Calculated properties

* lithium hafnium sulfide Li$_2$HfS$_3$ (C2/c): HSE06 hybrid DFT calculated bandgap 2.25 eV
* yttrium actinium bismuth oxide YAcBi$_2$O$_6$ (R3): HSE06 hybrid DFT calculated bandgap 4.22 eV
* GeSe (Cmcm): HSE06 hybrid DFT calculated bandgap 0.79 eV; vs measured: GeSe (orthorhombic, Pnma): band gap 1.16 eV
* C$_4$H$_4$O$_6$Pb (P2$_1$2$_1$2$_1$): HSE06 hybrid DFT calculated bandgap 5.31 eV
* LaAu6In2 (Immm): r2SCAN meta-GGA calculated bandgap 0.00 eV
* scandium titanium tungsten carbide ScTiW$_2$C$_3$ (Cm): r2SCAN meta-GGA calculated bandgap 0.00 eV
* Ba2SrZn2P4 (C2/m): HSE06 hybrid DFT calculated bandgap 0.48 eV
* strontium manganese germanide SrMn$_6$Ge$_6$ (Cmmm): r2SCAN meta-GGA calculated bandgap 0.00 eV
* iron tungsten chloride FeWCl$_5$ (C2/c): r2SCAN+U+rVV10 calculated bandgap 2.87 eV
* GeO$_8$Ti$_3$ (C222): HSE06 hybrid DFT calculated bandgap 3.96 eV
* Ac$_2$GeMoO$_8$ (I-4): HSE06 hybrid DFT calculated bandgap 3.91 eV
* Ag2CrTe4 (Imma): HSE06 hybrid DFT calculated bandgap 0.00 eV